At the SevenNet-0 (machine-learned potential) level, AgBi2S3Br in P21/m, no. 11 (+1.2% uniaxial strain along [100]) shows a volume of 24.9 Å³ per atom.

At the TPSS level, cubic perovskite BaMoO3 (-2% biaxial strain in the (110) plane) (remark: doubtful: the k-mesh, or the interpolation on it, may be too coarse) shows a density of states within about 0.2 eV of the Fermi energy of 0.360 states/eV per atom.

At the DFT-PBEsol level, chromium niobate in Cmmm, no. 65 shows a formation energy of -2.43 eV atom⁻¹.

According to DFT-PBE, ordered K0.25Li1.75O in P-43m, no. 215 has a calculated VBM–CBM gap of 3.88 eV.

At the PET-OMat-S (machine-learned potential) level, FePtAs in P-62m, no. 189 (-3.6% biaxial strain in the (0001) plane) shows an E(ε) − E(0) of 21.93 meV atom⁻¹ and a direction-averaged in-plane stress σ_ip (positive for tension) of -4.376 GPa.

At the PET-MAD-S 1.6 (machine-learned potential) level, rock-salt lead selenide (+2% biaxial strain in the (001) plane) shows an E(ε) − E(0) of 8.529 meV atom⁻¹ and a direction-averaged in-plane stress σ_ip (positive for tension) of 2.167 GPa.

According to MACE-MPA-0+D3(BJ) (machine-learned potential), LaScIn2O6 in P-3m1, no. 164 has a volume of 14.4 Å³ per atom.

According to GFN1-xTB (tight binding), WMo3S3Se5 in P3m1, no. 156 (+1.5% biaxial strain in the (0001) plane) has an effective mass of electrons of 0.87 m0.

At the MACE-MPA-0 (machine-learned potential) level, ScYO3 in P3m1, no. 156 shows a formation energy of -3.59 eV atom⁻¹.

At the DFT-PBE level, SmAuGa3 in I-4m2, no. 119 shows a net magnetic moment μ of 1.16 μB/atom.

At the DFT-PBEsol level, ZrTi6N7 in C2/m, no. 12 shows a formation energy of -1.93 eV atom⁻¹.

According to DFT-PBE, a freestanding sheet of lead(II) oxide (+1.5% uniaxial strain in its plane, at right angles to a shortest lattice vector) has an E(ε) − E(0) of -0.025 meV atom⁻¹ and a uniaxial stress as force per unit width (positive for tension) of -0.012 N/m.